Simulation summary

At the r2SCAN+rVV10 level, a surface W atom (bonded to H and 10 W, and to Ta of the adsorbate; 0.1 Å above the adsorbate-free surface's top heavy atom) beside intact adsorbed Ta(NMe2)5 on bare W(110) surface (adsorbed at a surface density of 0.88 × 10¹⁴ per cm²) (remark: partly dissociated, with a bond stretched by over 18%; at best metastable, as a reacted form is lower) shows a bond distance R(W–H) of 2.07 Å, a lower end of the W–W bond-length range of 2.70 Å, a d_max(W–W) of 3.19 Å and a W(surface)-Ta(adsorbate) bond distance of 3.51 Å.